PbSnBr4 (R-3m); rVV10; calculated E_gap: 2.0 eV
Sn₂GeSi₃N₈ (#6), -2% biaxial strain in the (001) plane; DFT-PBEsol; unit-cell parameter a: 7.827 angstrom; cell parameter along the b axis: 3.031 angstrom; cell parameter along the c axis: 8.049 angstrom; ρ_calc: 4.932 g cm⁻³; mean distance to the closest neighbouring atom: 1.784 angstrom; minimum first-shell distance around Sn: 1.959 angstrom
MnRbSO₄ (#14); DFT-r2SCAN; net magnetization: 0.0 μ_B/atom
CaI2 (Pnnm); DFT (LDA); calculated minimum direct energy gap: 3.217 eV
33R-carborundum, +3% uniaxial strain along [11-20]; PET-OMat-S (machine-learned potential); ΔE vs. the undeformed cell: 12.60 meV atom⁻¹; uniaxial stress (+ tensile, − compressive): 12.48 GPa
hafnium zirconium titanium sulfide (HfZrTi₂S₈) (#35); MACE-MPA-0 (machine-learned potential); mean atomic volume: 21 Å^3/atom
TaNbN2 (P-6m2), +3.6% biaxial strain in the (10-10) plane; revTPSS; electronic density of states near the Fermi level (within about 0.2 eV): 0.166 states/eV per atom; mean Fermi velocity ⟨v_F⟩: 4.250 10⁵ m/s
CuPt-ordered GaAlAs2 (R3m), -1.5% uniaxial strain along [1-100]; PET-OMat-S (machine-learned potential); lowest ω_opt(Γ) (< 0 if imaginary): 63.10 cm⁻¹
Ge₁₁Si₃ (#8); DFT-r2SCAN; unit-cell parameter a: 13.17 angstrom; cell parameter along the b axis: 3.973 angstrom; cell parameter along the c axis: 11.91 angstrom; ρ_calc: 4.727 g cm⁻³; mean distance to the closest neighbouring atom: 2.416 angstrom; conventional-cell β: 95.76 degrees
AlScGaInO₆ (#8), +1.2% biaxial strain in the (001) plane; DFT-PBEsol; unit-cell parameter a: 13.00 angstrom; cell parameter along the b axis: 3.207 angstrom; cell parameter along the c axis: 5.886 angstrom; ρ_calc: 4.877 g cm⁻³; mean distance to the closest neighbouring atom: 1.871 angstrom; minimum first-shell distance around O: 1.780 angstrom
zinc-blende aluminum monophosphide; GFN1-xTB (tight binding) (remark: without LO-TO splitting); highest Γ-point phonon frequency: 369 cm⁻¹ [experiment: zone-centre TO phonon = 54.62 meV (zincblende, 300 K)]
niobium molybdenum oxide (Nb₃MoO₈) (#21), +0.75% uniaxial strain along [001]; DFT-PBEsol; calculated E_gap: 0.0 eV
NbWO4 (Cmmm), -0.75% uniaxial strain along [100]; DFT-PBE; electronic density of states near the Fermi level (within about 0.2 eV): 0.472 states/eV per atom
Pb₃C₂Ge (#156); DFT-PBEsol (remark: doubtful: the k-mesh, or the interpolation on it, may be too coarse); electronic density of states near the Fermi level (within about 0.2 eV): 0.228 states/eV per atom
Ti₂NiP₂O₁₀ (#14); PBE+U; mean atomic volume: 12 Å^3/atom
TaBiPbSrO₆ (#8); DFT-PBEsol; ρ_calc: 7.838 g cm⁻³; mean distance to the closest neighbouring atom: 2.085 angstrom